Simulation summary

PBE force theorem, Monte Carlo gives MnCoIrSi (F-43m) (transition: Curie) a force-theorem Curie point of 1030 K.

PBE force theorem, Monte Carlo predicts that Cu3MnO5 (C2221) (transition: Curie) has a force-theorem Curie point of 197 K.

PBE force theorem, Monte Carlo gives YCo4Ni (P6/mmm) (transition: Curie) a force-theorem Curie point of 913 K.

PBE force theorem, Monte Carlo gives Cr2SbAsO6 (R3) (transition: Curie) a force-theorem Curie point of 241 K.

PBE force theorem, Monte Carlo gives LiMn3Fe3P4 (P-6m2) (transition: Curie) a force-theorem Curie point of 315 K.

PBE force theorem, Monte Carlo gives Ca2Ni17 (R-3m) (transition: Curie) a force-theorem Curie point of 260 K.

PBE force theorem, Monte Carlo predicts that schreibersite (Fe3P) (transition: Curie) has a force-theorem Curie point of 874 K. As measured, Fe3P (I-4) has a Curie temperature of 716 K (crystalline compound).

PBE force theorem, Monte Carlo predicts that LaMnNi4 (F-43m) (transition: Curie) has a force-theorem Curie point of 260 K.

PBE force theorem, Monte Carlo predicts that Fe3PdN (Pm-3m) (transition: Curie) has a force-theorem Curie point of 897 K.

PBE force theorem, Monte Carlo gives cubic perovskite SrFeO3 (Pm-3m) (transition: Curie) a force-theorem Curie point of 578 K.

PBE force theorem, Monte Carlo gives MgNi11 (P-3m1) (transition: Curie) a force-theorem Curie point of 289 K.